[CCSD(T)//PBE0-D3(BJ)] gas-phase reaction SiH(NMe2)3 → SiH2(NMe2)2 + MeN=CH2 (remark: not checked against measurements): enthalpy of reaction at 298 K = 161.0 kJ/mol
[scalar-relativistic r2SCAN] Ne–Rb pair (neutral atoms, isolated), lowest electronic state found, relative to the separate atoms (remark: not checked against measurements): potential energy of interaction with the atoms 1.1 Å apart = 46.51 eV, potential energy of interaction with the atoms 1.2 Å apart = 32.87 eV, potential energy of interaction with the atoms 1.3 Å apart = 23.40 eV, potential energy of interaction with the atoms 1.4 Å apart = 16.56 eV, potential energy of interaction with the atoms 1.5 Å apart = 11.59 eV, potential energy of interaction with the atoms 1.6 Å apart = 8.034 eV
[B2GP-PLYP-D3(BJ)//ωB97X-D3(BJ)] gas-phase dissociation GaMe3(OMe2) → GaMe3 + Me2O (remark: not checked against measurements): bond cleavage energy at 0 K = 0.57 eV
[LDA] zinc blende Al0.75Sc0.25N with Hf on 6.25% of the cation sites and compensating vacancies on 2.08% of the cation sites, stress-free, one quasi-random Al32Sc12Hf3N48 cell (remark: not checked against measurements): cell parameter a = 4.499 Å
[r2SCAN with HSE06 band edges] orthorhombic ZrHfO4 in Cmmm, orthorhombic, P_{Hf} center (remark: this method missed its lab check on levels): zero-phonon line for hole capture in charge state -1 = 2.93 eV, lattice relaxation energy for hole capture by the -1 charge state = 1.35 eV, mean energy of the phonons coupled to hole capture by a centre of charge -1 = 75 meV, HR factor S, lower limit (h⁺ capture, charge state -1) = 18.1, classical hole capture barrier (q = -1) = 0.46 eV, emission FWHM at room temperature for hole capture in charge state -1 = 0.79 eV
[r2SCAN+rVV10] amorphous Si36N22C28H54 (SiCN:H, [H] = 39 at.%), reaction Si-H + HBr → Si-Br + H2 of one molecule with one Si-H bond, at one 1.49 Å bond picked as typical, with the attacked Si bonded to 2 H and 2 C, and the leaving H to 1 Si (remark: the glass is a bond-switching model): zero-point energy correction to the pre-reaction complex energy (relative to the free gas and the empty glass) = 0.03 eV, zero-point correction to ETS, with the free gas and the empty glass as reference = 0.01 eV, ZPE-corrected minus uncorrected reaction energy (relative to the free gas and the empty glass, by-product released to the gas phase) = -0.09 eV
[r2SCAN+rVV10 with HSE06 band edges] greenockite (CdS), F_{S} center, in the growth that favours it most, with chemical potentials relative to the elements of -3.8 eV for F and -1.57 eV for S (remark: not checked against measurements): energy of formation for net charge +1 with the electron chemical potential at the VBM = -0.57 eV, energy of formation for net charge -1 with the electron chemical potential at the VBM = 3.48 eV, defect formation energy with EF halfway between the VBM and CBM = 0.54 eV
[ωB97M-V without VV10//ωB97X-D3(BJ)] gaseous W(PH3), name: (phosphine)tungsten (remark: not checked against measurements; a ground state's spin is unsure): mean static electronic polarizability ⟨α⟩ = 16.4 Å³
[RPBE on r2SCAN+rVV10 geometries] one Ir atom on a free-standing GaSe monolayer missing one Se atom from its upper face (remark: the same calculation in r2SCAN+rVV10 missed its lab check): adsorption energy at the most stable site, relative to the isolated atom (positive = bound) = 6.85 eV, transition-state energy for penetration relative to the free atom = -1.22 eV, ΔE at the most stable site, relative to an adatom on the defect-free sheet = -5.75 eV, energy difference between the penetration transition state and an adatom on the pristine sheet, positive if the transition state is higher = -0.12 eV
[r²SCAN] wurtzite AlN in P6_3mc, hexagonal, B_{Al} center, net spin 1 μB at charge +1 and 0 μB at charge 0 (remark: from an extrapolated curve; such barriers missed their lab check, and real ones can be far lower): Marcus activation energy for electron capture by the defect in charge state +1 = 2.08 eV, classical hole capture barrier at charge 0 from the configuration coordinate diagram = 0.45 eV, Marcus barrier for hole capture in charge state 0 = 0.32 eV
[a collision-limit estimate on ωB97M-V//PBE0-D3(BJ)] gas-phase reaction SbH2(OtBu) → SbH2 + OtBu (remark: not checked against measurements): log10 of the upper limit to the high-pressure-limit rate constant (s⁻¹) at 200 °C = -10.8, log10 of the upper limit to the high-pressure-limit rate constant (s⁻¹) at 300 °C = -5.7, log10 of the upper limit to the high-pressure-limit rate constant (s⁻¹) at 400 °C = -2.1
[PBEsol + Boltzmann transport with a constant mean free path] B2 TiOs in Pm-3m, r2SCAN structure (remark: the same calculation in r2SCAN missed its lab check): apparent Hall density at T = 295 K based on the magnitude of the average RH = 2.17 ×10²² cm⁻³, μH(295 K) per nm of mean free path = 1.51 cm2/V·s
[RPBE on r2SCAN geometries] interstitial Ag in amorphous Ti35Al15N50, relaxed from the largest voids, mean over sites (remark: not checked against measurements; a learned potential made the glass): incorporation energy with respect to bulk Ag = 1.88 eV
[PBEsol] Pbcn Hf0.5Zr0.5O2, stress-free, one quasi-random Hf16Zr16O64 cell (remark: not checked against measurements): energy above the polar orthorhombic phase (Pca2_1) = 85.5 meV per formula unit
[HSE06 on r2SCAN geometries] low-density amorphous InGaZnO4 (4.75 g/cm³), Ga atom (neighbours O at 1.83, 1.88 and 1.93 Å; H at 1.53 Å; nearest metal In at 2.99 Å; 1.53 Å from the defect) at an O vacancy holding two H (charge 0; as two H on metals; the missing O was bonded to 1 In, 1 Ga and 1 Zn; nearest metals Ga at 2.0 Å, Zn at 2.2 Å, In at 2.2 Å, Ga at 3.0 Å and Zn at 3.7 Å) (remark: such values missed their lab check; a learned potential made the glass): ⁷¹Ga C_Q = -31.5 MHz, EFG asymmetry parameter η = 0.28
[rev-vdW-DF2] layer of atomic oxygen adsorbed on the nitrogen-terminated (10-11) face of ε-TaN, 1.12 nm² cell (remark: not checked against measurements; the surface itself rearranges; lies above a mixture of thinner and denser layers in rev-vdW-DF2): average formation energy per adsorbate at a coverage of 14.3 nm⁻², relative to gas-phase O2 = -3.11 eV
[transition-state theory on optB88-vdW//r2SCAN+rVV10] amorphous Si3N4 with 4.3 NH2 and 4.3 NH per nm², reaction N-H* + Ru(EtCp)(NC4H4) → N-Ru(EtCp)* + pyrrole (Ru(EtCp)(NC4H4) = (ethylcyclopentadienyl)(pyrrolyl)ruthenium) at a full inhibitor layer of acetic acid (bound by AcOH + NH2* → C2H3O2* + NH3; 4.3 per nm²), 1.16 nm² cell, gas at 10 Pa (remark: not checked against measurements; its edge-sharing tetrahedra may be unusually reactive; one patch of a glass that a learned potential made; the slab has a lower form; with estimated vibrations): activation energy of the reaction from the adsorbed state, from the local Arrhenius slope at 250 °C = 2.11 eV, log10 k_fwd (k_fwd in s⁻¹, adsorbed reactant) at 250 °C = -8.1, log10 of the rate constant of the reverse reaction in s⁻¹ at 250 °C = 7.0, Ea for desorption of the gaseous product (Arrhenius, 250 °C) = 1.07 eV, 250 °C desorption rate constant of the gaseous product, as log10(k/s⁻¹) = 8.4, log10 of the probability of reaction per gas-surface collision at 250 °C = -17.0
[harmonic transition-state theory on r2SCAN+rVV10//rev-vdW-DF2] loss of one H atom from adsorbed H2O to the Ir(111) surface, leaving OH* and H*, at an oxygen precoverage of 9.7 atoms per nm², 1.03 nm² cell (remark: the same calculation in rev-vdW-DF2 missed its lab check on clean surfaces' barriers; the layer rearranges into a higher form than its reference, and a lower one may exist; the search may have missed a lower arrangement of the layer): log10 k_fwd (s⁻¹) at 200 °C = -0.1, log10 k_fwd (s⁻¹) at 300 °C = 2.1, log10 k_fwd (s⁻¹) at 400 °C = 3.6, log10 of the reverse rate constant in s⁻¹ at 300 °C, per site at unit coverages = 9.6, log10 of the reactive sticking coefficient at 300 °C, neglecting site blocking by the layer = -9.6
[r2SCAN+rVV10//rev-vdW-DF2] loss of one O atom from adsorbed CO2 to the surface, forming CO* and O*, on Si-terminated WSi2(112) in the tetragonal phase (remark: the same calculation in rev-vdW-DF2 missed its lab check): Ea from the adsorbed reactant = 0.71 eV, Ea,app (from the gas-phase reactant) = -0.40 eV
[rev-vdW-DF2] reaction MoOCl4* + SiH3* → MoOCl3* + SiH3Cl* on Mo/Si-terminated tetragonal MoSi2(110) (remark: this method puts whole depositions too far uphill): reaction energy for separately adsorbed reactants and products = -0.64 eV
[transition-state theory on rev-vdW-DF2//r2SCAN+rVV10] a-Al2O3 with an OH site density of 7.2 sites/nm², reaction O-H* + Ru(PhEt)(Et-chd) → O-Ru(PhEt)(Et-chd·H)* (Ru(PhEt)(Et-chd) = (1-ethyl-1,4-cyclohexadiene)(ethylbenzene)ruthenium), 1.11 nm² cell, gas at 10 Pa (remark: this method missed its lab check on sticking probabilities; a lower path may exist; crowded by its periodic images; one patch of a glass that a learned potential made; the product can fall back, so it assumes a further step that takes 1 s; the slab has a lower form): log10 of the site-normalized net reaction rate in s⁻¹ at 150 °C, with competing channels neglected = -15.8, log10 of the site-normalized net reaction rate in s⁻¹ at 250 °C, with competing channels neglected = -15.9, log10 of the site-normalized net reaction rate in s⁻¹ at 350 °C, with competing channels neglected = -16.0, log10 of the site-normalized net reaction rate in s⁻¹ at 450 °C, with competing channels neglected = -16.0
[r²SCAN] tetragonal Al3Ti in I4/mmm, tetragonal, F_{i} center, most stable site, F next to 2 Al and 1 Ti: F vibrational energy ħω (lowest of three modes, frozen host lattice) = 20 meV, F vibrational energy ħω (middle of three modes, frozen host lattice) = 47 meV, energy of the highest of the three local vibrational modes of F in a frozen host lattice = 59 meV
[r²SCAN] S segregated to the coincidence interface between Cu(111) and C-terminated 3C-SiC(-1-1-1), one solute atom per 0.72 nm², matched at 13:9 surface cells, rotated by 13.9°, SiC strained by -1.4% and -1.4% (remark: not checked against measurements; an idealized interface, with no sites tried inside the SiC; includes a transfer of charge that parted faces wouldn't have): E_seg^FS, solute from a bulk substitutional site in Cu to the SiC fracture surface (negative = binding) = -1.54 eV
[r²SCAN] calcium- and zirconium-codoped wurtzite AlN, with 16.7% and 16.7% of cation sites occupied, respectively, (0001) film at +1% biaxial strain, one quasi-random Al32Ca8Zr8N48 cell (remark: the same calculation in r2SCAN+rVV10 missed its lab check): kt2 (electromechanical coupling) = 12.2 %